Computed values

Within rev-vdW-DF2, indium(II) sulfide (F4̄3m) is found to have an electronic density of states near the Fermi level (within about 0.2 eV) of 0.591 states/eV per atom, a ⟨v_F⟩ of 4.572 10⁵ m/s and an energy per atom referenced to the R3̄m structure of 274.4 meV/atom. CaPd2Pt2Ag (Imm2) was studied in PBEsol, where its electronic density of states near the Fermi level (within about 0.2 eV) equals 0.592 states/eV per atom, its Hill-averaged shear modulus G_H equals 63.12 GPa, its modulus of elasticity (Hill average) equals 166.1 GPa, its VRH Poisson's ratio equals 0.316, its polycrystalline P-wave velocity equals 4.418 km s⁻¹ and its transverse acoustic velocity v_T in polycrystalline form equals 2.292 km s⁻¹. MoSi₂C₃ (Imm2) was studied in SCAN+rVV10, where its electronic density of states near the Fermi level (within about 0.2 eV) equals 0.336 states/eV per atom. Within HISS, HfRuRhGa (F4̄3m) is found to have an electronic density of states near the Fermi level (within about 0.2 eV) of 0.034 states/eV per atom, a Hill-averaged shear modulus G_H of 133.4 GPa, a modulus of elasticity (Hill average) of 335.6 GPa, an elastic constant C11 of 403.3 GPa, an elastic constant C12 of 144.5 GPa and an elastic constant C44 of 136.2 GPa. Pd₄AuSn (C2/m) was studied in rev-vdW-DF2, where its electronic density of states near the Fermi level (within about 0.2 eV) equals 0.427 states/eV per atom. MgTi₂Zr (P4mm) was studied in r²SCAN-L, where its electronic density of states near the Fermi level (within about 0.2 eV) equals 0.866 states/eV per atom. Within WC, Sc3B4 (Immm) is found to have an electronic density of states near the Fermi level (within about 0.2 eV) of 0.558 states/eV per atom. Ru2Al3 (I4/mmm) was studied in r2SCAN, where its electronic density of states near the Fermi level (within about 0.2 eV) equals 0.231 states/eV per atom, its free-carrier plasma energy averaged over all directions equals 4.398 eV, its intraband plasma energy for polarisation parallel to the basal plane equals 4.938 eV, its c-axis unscreened plasma energy equals 3.041 eV, its mean ρ_0 × λ over crystal directions equals 17.00 10⁻¹⁶ Ω m² and its resistivity–mean free path product in the basal plane equals 13.79 10⁻¹⁶ Ω m². Within BLYP, Sc₂ZrO (Cmmm) is found to have an electronic density of states near the Fermi level (within about 0.2 eV) of 0.982 states/eV per atom and a ⟨v_F⟩ of 2.804 10⁵ m/s. Within LDA, HRhTe₂ (Pmn2₁) is found to have an electronic density of states near the Fermi level (within about 0.2 eV) of 0.302 states/eV per atom. Within r²SCAN+SOC, HfTa₃P₂ (I4mm) is found to have an electronic density of states near the Fermi level (within about 0.2 eV) of 0.477 states/eV per atom. RhPdO₂ (R3̄m) was studied in revTPSS, where its electronic density of states near the Fermi level (within about 0.2 eV) equals 0.151 states/eV per atom and its ⟨v_F⟩ equals 5.791 10⁵ m/s.